Simulation summary

[WC] MnCoRu2O6 (manganese cobalt ruthenium oxide) (space group R3, no. 146), 1/1 SL (remark: not the ground state): E_f = -1.17 eV per atom